V2WGe6 [No. 21] was studied in r2SCAN, where its bulk modulus equals 150 GPa.